DFT results

Task: estimate the Stillinger-Weber (force field) result for Zn3HgS2Se2 (space group R3m).
Answer: compression modulus 73 GPa

Task: estimate the GAM result for the tantalum oxide Ta2O5 (space group No. 59) (-3% [010] uniaxial strain).
Answer: E_strained − E_unstrained 8.526 meV atom⁻¹ and stress along the uniaxial loading direction (positive for tension) -6.255 GPa